Q: What does DFT (r2SCAN) give for VMn2Co5 [I4/mmm]?
A: The compression modulus is 166 GPa.

Q: What does DFT (r2SCAN) give for La2H4Se [R-3m]?
A: The compression modulus is 72 GPa.

Q: What does DFT (r2SCAN) give for Ag3Mg2SbO6 [P3112]?
A: The compression modulus is 122 GPa.

Q: What does DFT (r2SCAN) give for SrCaAgIn [F-43m]?
A: The compression modulus is 35 GPa.

Task: estimate the DFT (r2SCAN) result for Ag6Zn3F14 [P3].
Answer: compression modulus 64 GPa

Q: What does DFT (r2SCAN) give for W2Co3Ni3 [R32]?
A: The compression modulus is 246 GPa.

Task: estimate the DFT (r2SCAN) result for PdGaO2 [P63/mmc].
Answer: compression modulus 190 GPa

Q: What does DFT (r2SCAN) give for SrCaCu2Sb2 [P-3m1]?
A: The compression modulus is 56 GPa.

Task: estimate the DFT (r2SCAN) result for La5GaAl2 [I4/mcm].
Answer: compression modulus 42 GPa

Task: estimate the DFT (r2SCAN) result for FeSi3 [P21/m].
Answer: compression modulus 155 GPa

Q: What does DFT (r2SCAN) give for Zr3NiCu2 [Cmmm]?
A: The compression modulus is 128 GPa.

Task: estimate the DFT (r2SCAN) result for Sc5ZrRu6 [Immm].
Answer: compression modulus 159 GPa